First-principles data

[r2SCAN meta-GGA] orthorhombic U2MoWB8 (space group Amm2) (remark: doubtful): volume = 11 Å^3/atom
[r2SCAN meta-GGA] monoclinic SnGe3STe3 (space group Pm), selenium dopant on a tellurium site (next to 6 Ge), 1/12 substitution: lattice constant a = 4.487 Å, cell parameter along the b axis = 8.256 Å, c-axis lattice parameter = 6.044 Å, average distance from the impurity site to the 6 nearest atoms = 3.073 Å, relative change in mean atomic volume = -0.686 %
[r2SCAN+D3(BJ)-ATM] HgTeSe2, antimony dopant on a selenium site in a sheet, 1/24 substitution: total magnetic moment per cell = 1 μB, largest atomic spin magnetic moment = 0.098 μB
[DFT (PBEsol)] monoclinic HgZn3SSe3 (space group Cm), (010) surface plane, 8.0 Å thick film: surface formation energy = 0.3 J m-2
[HSE06 hybrid DFT] tetragonal SrTe3 (space group P-421m), (100) surface plane, 11.6 Å thick film (remark: doubtful: it includes the strain energy of another functional's geometry): surface formation energy = 0.2 J m-2
[DFT (PBEsol)] Hf3TaMn4 (space group P4/mmm) (remark: doubtful): magnetic moment per atom = 0.1 μB/atom
[r2SCAN meta-GGA] TiW2MoAl12 (space group Pmm2), neutral Mo-on-W antisite (site 2 of 2), 32-atom cell, from the pure elements: formation enthalpy = -0.7 eV
[DFT (PBEsol)] double perovskite La2NiTiO6, (010) surface plane, 8.3 Å thick film: largest atomic spin magnetic moment = 1.520 μB
[r2SCAN meta-GGA] cubic La6Pd12PtZn4 (space group Im-3m), well-separated dopants: shortest Pt–Pt distance = 8.409 Å
[OFR2] ZrP (space group R3m), Sb substituting for P (site 2 of 2), 1 in 14: density of states N(E) averaged over approximately E_F ± 0.4 eV = 0.344 states/eV per atom
[DFT (PBEsol)] hexagonal HfAuAl (space group P63/mmc), (11-20) surface plane, 4.4 Å thick film: density of states N(E) averaged over approximately E_F ± 0.2 eV = 0.888 states/eV per atom
[HSE06 hybrid DFT] rhombohedral ordered InTe0.5Se0.5 (space group R-3m), (11-20) surface plane, 8.5 Å thick film (remark: doubtful): electron work function = 4.3 eV
[DFT (PBEsol)] BaPb3, thin (0001)-oriented layer, approximately 14 Å thick, with Sn on the outermost Pb sites: mean nearest-neighbour distance = 3.279 Å, thickness excluding van der Waals radii = 11.15 Å, shortest interatomic distance between a substituted site and the remainder of the film = 3.232 Å
[DFT (PBEsol)] CrB-type LaGa, (100) surface plane, 6.7 Å thick film: electron work function = 3.2 eV
[HSE06 hybrid DFT] tetragonal TlCuF3 (space group I4/mcm), neutral copper vacancy, 30-atom simulation cell: density of states N(E) averaged over approximately E_F ± 0.4 eV = 0.229 states/eV per atom
[HSE06 hybrid DFT] MgHg2Te3 (space group P3m1), neutral Te vacancy (site 1 of 6), 48-atom cell: calculated largest energy gap near the Fermi level = 0.860 eV, calculated occupied-unoccupied gap = 0.860 eV
[MACE-MPA-0 (machine-learned potential)] ZrCo2As2 (space group P4/nmm): ΔH_f = -0.5 eV atom⁻¹
[r2SCAN meta-GGA] hexagonal Sc3GaO (space group P63/mmc), indium dopant on a gallium site, 1/6 substitution: ΔE_sub = 0.1 eV
[HSE06 hybrid DFT] rhombohedral Pb2Cd2S3Se (space group R-3m), antimony dopant on a selenium site, 1/4 substitution: calculated largest energy gap near the Fermi level = 0.778 eV, calculated occupied-unoccupied gap = 0.000 eV
[vdW-DF2] tetragonal Nb2PtSi2 (space group P4/mbm), neutral silicon antisite on the platinum site, 30-atom simulation cell: density of states N(E) averaged over approximately E_F ± 0.4 eV = 0.567 states/eV per atom
[HSE06 hybrid DFT] monoclinic In4Ga2P5As (space group Cm), sulfur dopant on a phosphorus site (site 2 of 5), 1/15 substitution: calculated largest energy gap near the Fermi level = 1.246 eV, calculated occupied-unoccupied gap = 0.000 eV
[HSE06 hybrid DFT] hexagonal CuCNS (space group P63mc), rhenium dopant on a copper site, 1/8 substitution: ΔE_sub = 4.4 eV
[r2SCAN meta-GGA] six-layer hexagonal barium ruthenate, lanthanum dopant on a barium site (site 1 of 2), 1/6 substitution: density of states N(E) averaged over approximately E_F ± 0.4 eV = 0.612 states/eV per atom
[HSE06 hybrid DFT] trigonal Ta3MoSi2C6 (space group P3m1), neutral carbon vacancy (site 2 of 6), 48-atom simulation cell: density of states N(E) averaged over approximately E_F ± 0.4 eV = 0.331 states/eV per atom